Simulation summary

monoclinic ZrO<sub>2</sub>, C interstitial defect (C<sub>i</sub>), μ<sub>tot</sub>(q = +4) = 0 μB, μ<sub>tot</sub>(q = +3) = 1 μB, q = +4 in a metastable atomic configuration by HISS (remark: one charge is never the lowest (negative U); the host also self-traps holes; such barriers missed their lab check, and real ones can be far lower) -> classical barrier to hole trapping by the defect in charge state +3, from configuration-coordinate curves 0.12 eV, E<sub>b</sub> (Marcus), hole capture, q = +3 0.13 eV
gas-phase reaction SiCl3(CH2CH2CH3) + Si(OCH3)(OSiH3)3 → SiCl2(OCH3)(CH2CH2CH3) + SiCl(OSiH3)3, second reactant: a molecular model of a methoxy group; surface modeled: silica by ωB97M-V//ωB97X-D3(BJ) (remark: not checked against measurements) -> ΔG<sub>r</sub> at 1 bar and 100 °C -3.3 kJ/mol, ΔG<sub>r</sub> at 1 bar and 200 °C -2.4 kJ/mol, ΔG<sub>r</sub> at 1 bar and 300 °C -1.6 kJ/mol, ΔG<sub>r</sub> at 1 bar and 400 °C -0.7 kJ/mol
α-quartz SiO<sub>2</sub> (P3<sub>2</sub>21, no. 154), Mg-S pair (MgSi–SO), charge +1, spin 1/2, about C1 symmetry, nucleus: O with 1 Si at 1.57 Å and 1 Mg at 1.84 Å, 3.06 Å from the atom with the most spin by HSE06 hybrid DFT (remark: this charge is never the stable one) -> Fermi contact hyperfine coupling a<sub>iso</sub> of ¹⁷O -4.28 MHz, ¹⁷O anisotropic HFCC A<sub>aniso</sub> (A∥ = A<sub>iso</sub> + 2A_aniso) -1.43 MHz, nuclear quadrupole coupling constant of ¹⁷O -2.60 MHz, η 0.56, local spin population from Voronoi analysis 0.009 electrons, net s-electron spin within the atom's projector augmented-wave sphere 0.001 electrons
silicon (100) surface in the 2×1 reconstruction with one fluorine atom at each end of every dimer, etch step ClF(g) → Cl (on the site's own Si) + F (on a further Si and a further Si), with the surface's Si-Si parted (the first reaction of ClF near the Si-Si dimer bond of (*Si)2(*SiF)SiF), cell area 1.18 nm² by r²SCAN+rVV10 -> scissile F–Cl bond length in the transition structure 1.87 Å, transition-state imaginary frequency ν‡ (lower limit) 281 cm^-1
Ge, S-Sn pair (SGe–SnGe), total spin moment of 0 μB in the +2 charge state and 1 μB in the +1 charge state by r2SCAN meta-GGA (remark: depends on the cell's size) -> mass-weighted atomic displacement between the relaxed +2 and +1 charge states 1.03 amu^½ Å, maximum atomic displacement between charge states +2 and +1 0.04 Å
TiN (Fm-3m, no. 225), under uniaxial tension along [221], all other stress components relaxed by r2SCAN meta-GGA (remark: past the first instability in r2SCAN) -> minimum eigenvalue of the acoustic tensor at 12.5% tensile strain 75.2 GPa
In-Ga-Zn oxide (amorphous, 1:4:1 metal atomic ratio), In atom (neighbours O at 2.04, 2.10, 2.11, 2.12 and 2.22 Å; nearest metal Ga at 3.09 Å), undefected host, quenched structure no. 3 by r²SCAN ΔSCF (remark: not checked against measurements; a learned potential made the glass) -> ΔBE(In 3d) relative to the In mean in the defect-free film -0.03 eV
amorphous In-Ga-Zn oxide (In:Ga:Zn = 2:3:1), In atom (bonded to 5 O; 3.20 Å from the defect) at interstitial H (charge -1; as a hydroxyl; nearest metals Ga at 2.5 Å, In at 2.6 Å, In at 2.7 Å, In at 3.0 Å and In at 3.2 Å) by HSE06 on r²SCAN geometries (remark: such values missed their lab check, which had only other elements; a learned potential made the glass; it may ionize in a larger cell; metals trap two of the electrons, and in HSE06 such forms are almost never as stable as charge +1; the sign means little, as η is near 1) -> ¹¹⁵In quadrupolar coupling constant C_Q -128 MHz
amorphous In-Ga mixed oxide with a molar In-to-Ga ratio of 1:2, O atom (neighbours Ga at 1.86 Å (which has 4 O), Ga at 1.86 Å (4 O), In at 2.19 Å (5 O); 3.72 Å from the defect) at an O vacancy (charge 0; the missing O was bonded to 1 In and 2 Ga; nearest metals Ga at 1.6 Å, In at 1.7 Å, Ga at 1.9 Å, Ga at 3.0 Å and Ga at 3.4 Å) by r²SCAN ΔSCF (remark: not checked against measurements; a learned potential made the glass) -> ΔBE(O 1s) relative to the O mean in the defect-free film 0.27 eV
AlN, O-Zr pair (ON–ZrAl), charge 0, spin 1, about Cs symmetry, nucleus: O with 3 Al at 1.82 to 1.97 Å and 1 Zr at 2.21 Å, part of the defect, 2.21 Å from the atom with the most spin by HSE06 hybrid DFT (remark: the ground state is unsure) -> p-orbital spin population in the atom's PAW sphere 0.035 electrons
Si diffusion along the Σ3 (111)[1-10] symmetric tilt grain boundary in fcc Rh by RPBE (remark: the same calculation in r2SCAN missed its lab check) -> total activation energy for diffusion along [1-10] 2.40 eV, total activation energy for diffusion along [11-2] 2.40 eV, minimum activation energy over directions, referenced to bulk diffusion -0.21 eV, Q<sub>gb</sub>,min − Q<sub>bulk</sub> + E<sub>seg</sub> -0.27 eV
interstitially incorporated Mo in amorphous Al<sub>3</sub>O<sub>3</sub>N, q = +1, E<sub>F</sub> = E<sub>g</sub>/2 above the VBM, average of the lowest-energy sites of all cells by r2SCAN meta-GGA (remark: not checked against measurements; a learned potential made the glass) -> E<sub>sol</sub> (ref. bulk Mo) 3.40 eV, E<sub>sol</sub> (ref. free Mo atom) -2.21 eV
regular silicon–oxygen bond near the interface of SiO<sub>2</sub> on the polar faces of Al<sub>0.25</sub>Ga<sub>0.75</sub>N, 1.6 Å into the amorphous SiO2 from interface 1, the metal face, (0001), of Al0.25Ga0.75N against SiO2, total charge 0, reaction: Si-O + HF → Si-F + H-O by r²SCAN+rVV10 (remark: one path at one site in one model; may include a change elsewhere in the stack; not checked against measurements) -> initial-state energy on the reaction path, measured from the bare neutral site and isolated HF -0.85 eV, energy of the transition state with respect to the neutral site plus free HF 0.75 eV, ΔE<sub>FS</sub> vs. neutral site + HF(g) -1.97 eV
Ge–Si bond cleavage in GeH<sub>2</sub>(SiH<sub>3</sub>)-SiH<sub>3</sub> (a cluster model of SiGe) by OH⁻ in aqueous solution, without additional explicit water molecules, etchant 1 mol L⁻¹, direct path (no adduct) by PBE0-D3(BJ)/SMD//B3LYP-D4 (remark: this method missed its lab check; with so few waters the barrier may be far off; ωB97M-V's barriers for Ge and SiGe are far above those from measured etch rates) -> overall free-energy barrier ΔG‡ (25 °C, largest climb from the reactants or any earlier minimum) 71.9 kJ/mol, log10 of the per-bond transition state theory rate in s⁻¹ at 25 °C in 1 M etchant 0.2
the reaction Ta(CH3)3Cl2* → Ta(CH2)(CH3)2Cl2* + H* on Al-terminated Al3Ta(110) precovered with 7.2 CH3 per nm², 1.4 nm² cell by rev-vdW-DF2 (remark: this method missed its lab check on clean surfaces' barriers; the layer has a lower arrangement that the search missed; a lower path may have been missed) -> energy barrier for the surface reaction from the adsorbed initial state 1.74 eV, transition-state energy relative to the gas-phase reactant 1.38 eV
aqueous cleavage of the Si-H bond of Si(CH3)3-H (a cluster model of hydrogen-rich SiC or SiCO) by F⁻, 3 additional explicit H₂O, etchant at 1 mol L⁻¹, associative reaction path by ωB97M-V/SMD//B3LYP-D4 (remark: this method missed its lab check; the change with temperature is unreliable) -> overall free-energy barrier ΔG‡ (80 °C, largest climb from the reactants or any earlier minimum) 114.7 kJ/mol, log10 of the per-bond transition state theory rate in s⁻¹ at 80 °C in 1 M etchant -4.1